DFT results

At the r²SCAN+SOC level, Si replacing Ga (5-fold site) in Ga₆Pt₄Ca [P6̄m2] (1 in 18) shows a density of states within about 0.4 eV of the Fermi level of 0.344 states/eV per atom.
At the r2SCAN level, Re replacing Mo (6-fold site) in Mo₃C₂Si [P6₃/mmc] (1 in 24) shows a density of states within about 0.4 eV of the Fermi level of 0.660 states/eV per atom.
According to rVV10, a neutral vacancy on the S sublattice (next to 3 Hf) in SnHfS₂Te₂ [P3m1] (24-atom cell) has a density of states within about 0.4 eV of the Fermi level of 0.551 states/eV per atom.
According to r²SCAN-L, Si replacing Al (next to 6 Al, 4 Cu and 4 Rh) in Al₃Cu₂Rh [P4/mmm] (1 in 12) has a density of states within about 0.4 eV of the Fermi level of 0.337 states/eV per atom.
At the LDA level, Cu₂Ta₃ [I4/mmm] shows a density of states within about 0.4 eV of the Fermi level of 0.563 states/eV per atom.
At the PBEsol level, Mg₂EuSb₂ [P3̄m1] shows a density of states within about 0.4 eV of the Fermi level of 1.412 states/eV per atom, a spin polarisation near the Fermi level of 96.95 % and a largest spin moment on one atom of 6.881 μB.
At the PBEsol level, Sc replacing La in anti-ThCr2Si2-type BiLa₂O₂ (1 in 10) shows a density of states within about 0.4 eV of the Fermi level of 0.171 states/eV per atom.
According to OFR2, Pd₆ZrLa [P4/mmm] has a density of states within about 0.4 eV of the Fermi level of 0.214 states/eV per atom.
According to HISS, a neutral Sb antisite on the Pd site in Sn₄Pd₂Sb [R3̄m] (28-atom cell) has a density of states within about 0.4 eV of the Fermi level of 0.340 states/eV per atom.
At the HSE06 level, the neutral vanadium self-interstitial in CoRuVSi₃ [R3m] (24-atom cell) shows a density of states within about 0.4 eV of the Fermi level of 0.311 states/eV per atom.
According to PBEsol+D3(BJ), Au replacing Zn in ZnBaGe₃ [I4mm] (1 in 5) has a density of states within about 0.4 eV of the Fermi level of 0.325 states/eV per atom.
At the r2SCAN level, Mo replacing Ti in B2 CoTi [Pm3̄m] (1 in 16) shows a density of states within about 0.4 eV of the Fermi level of 0.603 states/eV per atom, a spin polarisation near the Fermi level of 60.40 %, a net spin moment of the cell of 16.03 μB and a largest spin moment on one atom of 1.467 μB.
According to HSE06, K replacing Ba in Mg₁₇Ba₂ [R3̄m] (1 in 4) has a density of states within about 0.4 eV of the Fermi level of 0.452 states/eV per atom.
According to PBEsol+D3(BJ), AlInZr₆ [Pm3̄] has a density of states within about 0.4 eV of the Fermi level of 1.067 states/eV per atom.
According to LAK, W replacing Sc (12-fold site) in In₃PdSc₄ [P4/mmm] (25% W) has a density of states within about 0.4 eV of the Fermi level of 0.893 states/eV per atom.
At the rev-vdW-DF2 level, Hf replacing Zr (site 1 of 3) in Zr₅P₂Se₄ [C2/m] (1 in 15) shows a density of states within about 0.4 eV of the Fermi level of 0.344 states/eV per atom.
At the PBEsol level, the neutral Sn self-interstitial in Sn₂GaTi₆ [P31m] (27-atom cell) shows a density of states within about 0.4 eV of the Fermi level of 0.953 states/eV per atom.
At the LDA level, CuGeAsTe [R3m] shows a density of states within about 0.4 eV of the Fermi level of 0.294 states/eV per atom.
At the rev-vdW-DF2 level, Pb replacing Mg (site 1 of 2) in LaMg₂ [P6₃/mmc] (1 in 24) shows a density of states within about 0.4 eV of the Fermi level of 1.101 states/eV per atom.
At the optB86b-vdW level, a neutral vacancy on the Si sublattice (site 7 of 7) in SnSi₇C₂ [Cm] (30-atom cell) shows a density of states within about 0.4 eV of the Fermi level of 0.126 states/eV per atom.
According to AM05, a neutral Mg antisite on the Ba site in AlMg₃Ba₂ [R3̄m] (24-atom cell) has a density of states within about 0.4 eV of the Fermi level of 0.746 states/eV per atom.
At the PBEsol level, a neutral vacancy on the Mo sublattice (next to 11 Al and 1 Ti) in Al₈Mo₂Ti [Cm] (33-atom cell) shows a density of states within about 0.4 eV of the Fermi level of 0.440 states/eV per atom.
At the r2SCAN level, Li replacing Co in CoTiSi [P6̄2m] (1 in 9) shows a density of states within about 0.4 eV of the Fermi level of 0.617 states/eV per atom.
At the r2SCAN level, MoZrHfS₆ [P312] shows a density of states within about 0.4 eV of the Fermi level of 0.637 states/eV per atom.